First-principles data

r²SCAN+rVV10 gives wurtzite GaSb [P63mc] (at 300 K) a frequency at 50% cumulative lattice thermal conductivity for 100 nm grains of 60 cm^-1 and a frequency at 90% cumulative lattice thermal conductivity for 100 nm grains of 118 cm^-1.
r2SCAN predicts that CuGaTeS [I212121] (at 600 K) has a frequency at 50% cumulative lattice thermal conductivity for 100 nm grains of 42 cm^-1 and a frequency at 90% cumulative lattice thermal conductivity for 100 nm grains of 72 cm^-1.
r²SCAN+U predicts that NiPdO3 [R-3] (at 300 K) has a frequency at 50% cumulative lattice thermal conductivity for 100 nm grains of 112 cm^-1 and a frequency at 90% cumulative lattice thermal conductivity for 100 nm grains of 215 cm^-1.
r²SCAN+rVV10 gives cubic Ca₃AsCl₃ [#221] (at 600 K) a frequency at 50% cumulative lattice thermal conductivity for 100 nm grains of 92 cm^-1 and a frequency at 90% cumulative lattice thermal conductivity for 100 nm grains of 168 cm^-1.
r2SCAN predicts that monoclinic GdRuO₄ [#15] (at 300 K) has a frequency at 50% cumulative lattice thermal conductivity for 100 nm grains of 82 cm^-1 and a frequency at 90% cumulative lattice thermal conductivity for 100 nm grains of 366 cm^-1.
r²SCAN+rVV10 predicts that rhombohedral Sb₂Te₂S [#166] (at 300 K) has a frequency at 50% cumulative lattice thermal conductivity for 100 nm grains of 44 cm^-1 and a frequency at 90% cumulative lattice thermal conductivity for 100 nm grains of 129 cm^-1.
r2SCAN predicts that rhombohedral potassium hexahydroxostannate [#148] (at 300 K) has a frequency at 50% cumulative lattice thermal conductivity for 100 nm grains of 58 cm^-1 and a frequency at 90% cumulative lattice thermal conductivity for 100 nm grains of 162 cm^-1.
r²SCAN+rVV10 gives CdIn2Se4 [P-42m] (at 300 K) a frequency at 50% cumulative lattice thermal conductivity for 100 nm grains of 40 cm^-1 and a frequency at 90% cumulative lattice thermal conductivity for 100 nm grains of 78 cm^-1.
r²SCAN+rVV10 predicts that orthorhombic AgInSnSe₄ [#74] (at 300 K) has a frequency at 50% cumulative lattice thermal conductivity for 100 nm grains of 33 cm^-1 and a frequency at 90% cumulative lattice thermal conductivity for 100 nm grains of 110 cm^-1.
r2SCAN predicts that pyrite-type platinum diphosphide [#205] (at 300 K) has a frequency at 50% cumulative lattice thermal conductivity for 100 nm grains of 116 cm^-1 and a frequency at 90% cumulative lattice thermal conductivity for 100 nm grains of 272 cm^-1.
r²SCAN+rVV10 predicts that Sc3In3ZrSe8 [R-3m] (at 300 K) has a frequency at 50% cumulative lattice thermal conductivity for 100 nm grains of 65 cm^-1 and a frequency at 90% cumulative lattice thermal conductivity for 100 nm grains of 220 cm^-1.
r2SCAN gives Be5Te3Se2 [I-4m2] (at 600 K) a frequency at 50% cumulative lattice thermal conductivity for 100 nm grains of 93 cm^-1 and a frequency at 90% cumulative lattice thermal conductivity for 100 nm grains of 147 cm^-1.